DFT results

Within r2SCAN, PdGe in P2₁3 (same cell size and shape as NiGe) (remark: doubtful: the average over energy may be far from the value at the Fermi level itself, and can even change the other way) is found to have a density of states within about 0.2 eV of the Fermi level of 0.227 states/eV per atom.

Within r2SCAN, SnZrTe in P4/nmm (remark: doubtful) is found to have a density of states within about 0.2 eV of the Fermi level of 0.185 states/eV per atom.

TaZrSe₃Te in P3m1 (under 4 GPa pressure) was studied in LDA+SOC, where its density of states within about 0.2 eV of the Fermi level equals 0.732 states/eV per atom.

Al₂Ru₃W in P4/mmm (ε_biax = +2% in the (100) plane, all other strains zero) was studied in HISS, where its density of states within about 0.2 eV of the Fermi level equals 0.254 states/eV per atom and its mean in-plane stress, positive in tension equals 10.98 GPa.

Within PBEsol, Al2B2P3As in P3m1 is found to have a density of states within about 0.2 eV of the Fermi level of 0.086 states/eV per atom, a shear modulus (Hill average) of 54.02 GPa, a Young's modulus (Hill average) of 137.7 GPa, an elastic constant C11 of 166.8 GPa, an elastic constant C12 of 61.02 GPa and an elastic constant C13 of 47.05 GPa.

Within PBEsol, AlGa₂In in Pmmm is found to have a density of states within about 0.2 eV of the Fermi level of 0.405 states/eV per atom, a mean Fermi velocity of 10.35 10⁵ m/s, a shear modulus (Hill average) of 9.83 GPa, a Young's modulus (Hill average) of 27.84 GPa, a Drude plasma energy (mean over directions) of 9.880 eV and a resistivity times mean free path, ρλ (mean over directions) of 6.795 10⁻¹⁶ Ω m².

PtSeTe in P-3m1 was studied in BEEF-vdW, where its density of states within about 0.2 eV of the Fermi level equals 0.402 states/eV per atom.

V2MoS5Te in P3m1 was studied in LDA, where its density of states within about 0.2 eV of the Fermi level equals 0.621 states/eV per atom, its spin polarisation near the Fermi level equals -17.11 % and its largest spin moment on one atom equals 0.630 μB.

Within WC, CdLaSi in P6₃/mmc is found to have a density of states within about 0.2 eV of the Fermi level of 0.832 states/eV per atom.

Within rev-vdW-DF2, Pt₂ZrS₂Se₄ in P3m1 ([11-20], [1-100] shear strain component = +1.5%) is found to have a density of states within about 0.2 eV of the Fermi level of 0.125 states/eV per atom.

PbMn in P2₁3 was studied in r2SCAN, where its density of states within about 0.2 eV of the Fermi level equals 0.499 states/eV per atom, its spin polarisation near the Fermi level equals -37.91 % and its largest spin moment on one atom equals 4.216 μB.

Within r2SCAN, CuSc₃O in Pm-3m is found to have a density of states within about 0.2 eV of the Fermi level of 0.968 states/eV per atom, a Drude plasma energy (mean over directions) of 1.901 eV and a resistivity times mean free path, ρλ (mean over directions) of 27.77 10⁻¹⁶ Ω m².

Mo4AlSnC2 in P-6m2 (on the lattice of Nb4AlSnC2) was studied in PBEsol, where its density of states within about 0.2 eV of the Fermi level equals 0.737 states/eV per atom.

PbGeP₂ in I-42d was studied in WC, where its density of states within about 0.2 eV of the Fermi level equals 0.040 states/eV per atom.

Au₄Zr in I4/m was studied in r2SCAN, where its density of states within about 0.2 eV of the Fermi level equals 0.354 states/eV per atom.

Within HSE06, Cu₃Rh₂ in R-3m (+1% isotropic strain within the (0001) plane) is found to have a density of states within about 0.2 eV of the Fermi level of 0.579 states/eV per atom, an energy relative to the unstrained cell of 2.643 meV/atom and a mean in-plane stress, positive in tension of 3.262 GPa.

Within optB86b-vdW, In₂Mg₂CaBa in P-3m1 is found to have a density of states within about 0.2 eV of the Fermi level of 0.609 states/eV per atom.

Within LDA, NbZrN₂ in P4/mmm ([110], [001] shear strain component = +1.12%) is found to have a density of states within about 0.2 eV of the Fermi level of 0.438 states/eV per atom, a mean Fermi velocity of 8.459 10⁵ m/s, an energy relative to the unstrained cell of 0.394 meV/atom and a shear stress of 1.135 GPa.

TiZn2Si in P4/mmm (+1% biaxial strain in the (001) plane) was studied in PBEsol, where its density of states within about 0.2 eV of the Fermi level equals 0.300 states/eV per atom, its mean Fermi velocity equals 6.264 10⁵ m/s, its energy relative to the unstrained cell equals 2.124 meV/atom and its mean in-plane stress, positive in tension equals 2.670 GPa.

Al₂NbTi₂ in Amm2 (same cell size and shape as Ti₂VAl₂) was studied in MS-PBEl, where its density of states within about 0.2 eV of the Fermi level equals 0.800 states/eV per atom.

Within r2SCAN, AlAgTi in Immm is found to have a density of states within about 0.2 eV of the Fermi level of 0.892 states/eV per atom, a Drude plasma energy (mean over directions) of 3.921 eV and a resistivity times mean free path, ρλ (mean over directions) of 11.16 10⁻¹⁶ Ω m².

Within r2SCAN+D3(BJ), WSeTe in C2/m (-2% isotropic strain within the (100) plane) is found to have a density of states within about 0.2 eV of the Fermi level of 0.245 states/eV per atom, an energy relative to the unstrained cell of 12.81 meV/atom and a mean in-plane stress, positive in tension of -4.339 GPa.

Cu₂PtFe in P4mm was studied in PBEsol, where its density of states within about 0.2 eV of the Fermi level equals 0.610 states/eV per atom, its mean Fermi velocity equals 4.497 10⁵ m/s, its spin polarisation near the Fermi level equals -39.03 %, its shear modulus (Hill average) equals 79.46 GPa, its Young's modulus (Hill average) equals 209.6 GPa and its elastic constant C11 equals 322.3 GPa.

Within HSE06, ZnCuGe in F-43m (same cell size and shape as AuZnGe) is found to have a density of states within about 0.2 eV of the Fermi level of 0.317 states/eV per atom and a mean Fermi velocity of 11.77 10⁵ m/s.